Calculated properties

| compound | symmetry | case | theory | remark | result |
|---|---|---|---|---|---|
| orthorhombic ordered InP₀.₈As₀.₂ | Imm2 | (100) facet, 6.4 Å film | RPBE | doubtful: it includes the strain energy of another functional's geometry | surface energy σ 0.53 J/m2 |
| rhombohedral BiSb | R3m | (112̄0) facet, 8.9 Å film | PBEsol | doubtful: the gap is so narrow that the bands may be crossed or inverted | calculated bandgap energy 0.12 eV |